According to transition-state theory on r2SCAN+rVV10, the reaction O-H* + B2H6 → O-B2H5* + H2 on amorphous Al2O3 with 7.2 OH per nm² (1.11 nm² cell, gas at 10 Pa) (remark: this method missed its lab check on sticking probabilities; a higher saddle may lie on the way; includes a surface proton's move; one patch of a glass that a learned potential made; other bonds change too; the slab has a lower form) has a log10(r_net / s⁻¹) per site at 150 °C, competing reactions neglected of -1.9, a log10(r_net / s⁻¹) per site at 250 °C, competing reactions neglected of -1.4, a log10(r_net / s⁻¹) per site at 350 °C, competing reactions neglected of -1.0 and a log10(r_net / s⁻¹) per site at 450 °C, competing reactions neglected of -0.6.
At the transition-state theory on rev-vdW-DF2//r2SCAN+rVV10 level, the reaction O-H* + PCl3 → O-PCl2* + HCl on amorphous SiO2 surface bearing 4.1 OH groups per nm² (1.45 nm² cell, gas at 10 Pa) (remark: this method missed its lab check on sticking probabilities; one patch of a glass that a learned potential made; the slab has a lower form) shows a log10(r_net / s⁻¹) per site at 150 °C, competing reactions neglected of -9.2, a log10(r_net / s⁻¹) per site at 250 °C, competing reactions neglected of -7.4, a log10(r_net / s⁻¹) per site at 350 °C, competing reactions neglected of -6.1 and a log10(r_net / s⁻¹) per site at 450 °C, competing reactions neglected of -5.2.
At the transition-state theory on ωB97M-V//r2SCAN+rVV10 level, the reaction C4H12NOSi* + H* → C4H13NOSi at a full inhibitor layer of bis(dimethylamino)dimethylsilane (bound by SiMe2(NMe2)2 + H* → SiC4H12N* + C2H7N; 2.0 per nm²) on β-Si3N4(0001) with 6.0 OH and 6.0 NH per nm² (1.50 nm² cell) (remark: r2SCAN+rVV10 missed its lab check on layers' densities and losses; the adsorbed product is no minimum; the product isn't quite the equation's; the products lie above the transition state; the slab has a lower form) shows a log10(r_net / s⁻¹) per site at 150 °C, competing reactions neglected of -34.0, a log10(r_net / s⁻¹) per site at 250 °C, competing reactions neglected of -23.7, a log10(r_net / s⁻¹) per site at 350 °C, competing reactions neglected of -16.7 and a log10(r_net / s⁻¹) per site at 450 °C, competing reactions neglected of -11.6.
According to transition-state theory on r2SCAN+rVV10, the reaction Hf(NMe2)4 → HfC8H24N4(H)* (in which the surface's O-H bond parts, with what it took from the surface in brackets; Hf(NMe2)4 = tetrakis(dimethylamido)hafnium) at a full inhibitor layer of (dimethylamino)trimethylsilane (bound by SiMe3(NMe2) + H* → SiC3H9* + C2H7N; 2.5 per nm²), less one molecule per cell, on amorphous HfO2 with 6.7 OH per nm² (1.19 nm² cell, gas at 10 Pa) (remark: not checked against measurements; from a constrained structure, not a true saddle; one patch of a glass that a learned potential made; the product can fall back, so it assumes a further step that takes 1 s; with estimated vibrations) has a log10(r_net / s⁻¹) per site at 150 °C, competing reactions neglected of -5.7, a log10(r_net / s⁻¹) per site at 250 °C, competing reactions neglected of -8.6 and a log10(r_net / s⁻¹) per site at 350 °C, competing reactions neglected of -10.5.
At the transition-state theory on optB88-vdW//r2SCAN+rVV10 level, the reaction Si(nPr)Cl3 → SiC3H7* + Cl* + Cl* + Cl* (Si(nPr)Cl3 = trichloro(propyl)silane) on clean Ru(0001) (1.01 nm² cell, gas at 10 Pa) (remark: r2SCAN+rVV10 missed its lab check on sticking probabilities; with estimated vibrations) shows a log10(r_net / s⁻¹) per site at 150 °C, competing reactions neglected of 1.9, a log10(r_net / s⁻¹) per site at 250 °C, competing reactions neglected of 1.4, a log10(r_net / s⁻¹) per site at 350 °C, competing reactions neglected of 1.0 and a log10(r_net / s⁻¹) per site at 450 °C, competing reactions neglected of 0.8.
According to transition-state theory on optB88-vdW//r2SCAN+rVV10, the reaction Hf(NEtMe)4 → C12H31HfN4* + H* (by C-H scission; Hf(NEtMe)4 = tetrakis(ethylmethylamido)hafnium) at a full inhibitor layer of acetic acid (bound by AcOH → C2H3O2* + ½ H2; 7.4 per nm²), less one molecule per cell, on clean W(110) (1.48 nm² cell, gas at 10 Pa) (remark: not checked against measurements; an unconfirmed saddle; assumes that the H is carried off; with estimated vibrations) has a log10(r_net / s⁻¹) per site at 150 °C, competing reactions neglected of -21.3, a log10(r_net / s⁻¹) per site at 250 °C, competing reactions neglected of -18.6 and a log10(r_net / s⁻¹) per site at 350 °C, competing reactions neglected of -16.8.